Computed values

| formula | system | method | remark | Mo-Cl bond distance [Å] | shortest adsorbate–surface Mo–Nb distance [Å] | distance from Mo to the farthest surface Nb atom bonded to it [Å] | perpendicular height above the outermost heavy atom of the adsorbate-free substrate [Å] |
|---|---|---|---|---|---|---|---|
| uncovered (110) face of niobium | Mo atom (in Cl4Mo; bonded to 4 Cl, and to 4 Nb of the surface) of the adsorbed product of the step MoCl5 → MoCl4* + Cl*, surface coverage 0.81 nm⁻² | r²SCAN+rVV10 | the product may have lower forms | 2.52 | 2.58 | 2.98 | 2.0 |